DFT results

formula & symmetry & case & theory & remark & result & measured \\
\hline
KBrF₆ (potassium hexafluorobromate(V)) & R-3m, No. 166 & - & GGA-PBEsol & doubtful & conduction-band effective mass 3.12 mₑ & - \\
Ba2IrPtIn4 & Amm2 & - & BLYP & - & calculated bandgap 0.00 eV & - \\
AlNi₂Ta₂ & P4/mbm, No. 127 & - & MACE-MPA-0 (machine-learned potential) & - & formation enthalpy -0.31 eV per atom & - \\
stannite Cu2CdSnS4 & I-42m & -0.5% uniaxial strain along [110] & SOGGA & - & calculated bandgap 0.00 eV & unstrained Cu2CdSnS4 (tetragonal, I-42m): band gap = 1.39 eV \\
ordered ZrI₂Br₀.₅Cl₀.₅ & Pm, No. 6 & under an applied pressure of 1.5 GPa & HSE12s & - & calculated lowest direct bandgap 0.977 eV & - \\
NaCsPo & P4/nmm, No. 129 & - & WC & - & photon energy at which the absorption coefficient reaches 10 μm⁻¹ 2.528 eV; reflectance (589 nm) 21.42 %; refractive index at a wavelength of 589 nm 2.689; extinction coefficient κ (λ = 589 nm) 0.280; refractive index at a wavelength of 193 nm 0.881; extinction coefficient κ (λ = 193 nm) 1.254 & - \\
B1 plutonium antimonide & - & (001) biaxial strain, ε = +2.25% & PBEsol+SOC & - & calculated bandgap 0.00 eV & - \\
Mg₄CsPAs₂ & P4/mmm, No. 123 & - & MACE-MPA-0 (machine-learned potential) & without LO-TO splitting & highest phonon wavenumber at q = 0 (without LO–TO splitting) 278 cm-1 & - \\
TiC (titanium(IV) carbide) & P-6m2, No. 187 & - & PBEsol+SOC & - & electronic DOS in a window of about ±0.2 eV centered on the Fermi energy 0.200 states/eV per atom & - \\
rhombohedral lanthanum aluminium oxide & - & shear strain of +1.2% between the [1-100] and [11-20] directions & MGGAC & - & conduction-band effective mass 0.61 mₑ & - \\
Ca₃AsClBr₂ & P4/mmm, No. 123 & - & GGA-PBEsol & - & formation enthalpy -1.94 eV per atom & - \\
VNi2S6 & C2/m & - & rVV10 & - & electronic DOS in a window of about ±0.2 eV centered on the Fermi energy 0.507 states/eV per atom; spin polarisation in the vicinity of the Fermi level 60.32 %; Hill-averaged shear modulus GH 11.67 GPa; Hill Young's modulus EH 32.19 GPa; maximum site-projected spin moment 0.914 μB; Poisson's ratio (Voigt–Reuss–Hill average) 0.380 & - \\
HfKCl₃ & P6₃/mmc, No. 194 & - & AM05 & doubtful & electronic DOS in a window of about ±0.2 eV centered on the Fermi energy 0.351 states/eV per atom & - \\
NiPtRu₄ & P3m1, No. 156 & - & r2SCAN+rVV10 & - & electronic DOS in a window of about ±0.2 eV centered on the Fermi energy 0.933 states/eV per atom & - \\
NiIr₂Mo₃Si₃ & P3m1, No. 156 & - & PET-OMat-S (machine-learned potential) & - & average volume per atom 16.1 A^3/atom & - \\
Ga₅As₂Bi₃ & I-4m2, No. 119 & - & rSCAN & - & electronic DOS in a window of about ±0.2 eV centered on the Fermi energy 0.045 states/eV per atom & - \\